Simulation summary

Within HSE06 on r2SCAN geometries, an O atom (bonded to 1 In, 1 Ga and 1 Zn at 1.82 to 2.07 Å) in low-density amorphous InGaZnO$_4$ (5.24 g/cm³) (sample 4, generated by quenching, no defect introduced) (remark: such values missed their lab check; a learned potential made the glass) is found to have an oxygen-17 quadrupolar coupling C_Q of 5.69 MHz.